Within TASK, a thin film exposing the (10-10) face of Mg3Y3Ir2Au (thickness ≈ 13 Å, indices referred to the ordered cell) is found to have a calculated band gap of 0.00 eV.